| Crystal | Case | Method | Remark | Tungsten 4f7/2 electron binding energy below the Fermi level after calibration against a single experimental peak [eV] | W 4f7/2 CLS relative to the substrate component [eV] |
|---|---|---|---|---|---|
| bare W(110) | surface W atom (bonded to 10 W, and to Cl and Al of the adsorbate; 0.1 Å above the adsorbate-free surface's top heavy atom; one of 2 alike) beside reacted AlCl3 (split into AlCl (on W) and 2 × Cl (on W)), coverage 0.88 per nm² | PBEsol ΔSCF on r2SCAN+rVV10 geometries | its lab check passed, but had no case like this; other products may be lower | 31.17 | -0.23 |